[LAK on r2SCAN geometries] amorphous-phase InGaZnO4, In atom (neighbours O at 2.10, 2.14, 2.15, 2.19 and 2.28 Å; nearest metal Zn at 2.96 Å; 5.27 Å from the defect) at an O vacancy holding one H (charge 0; as H on metal; the missing O was bonded to 3 In and 1 Zn; nearest metals Zn at 1.8 Å, In at 2.2 Å, In at 2.4 Å, In at 2.6 Å and Zn at 3.0 Å) (remark: a learned potential made the glass; it may ionize in a larger cell; this form is never the stable one in HSE06): s-like net spin within the atom's PAW radius = 0.003 electrons, p-projected spin density integrated over the atomic PAW sphere = 0.001 electrons, l = 2 spin population in the atom's PAW augmentation sphere = 0.000 electrons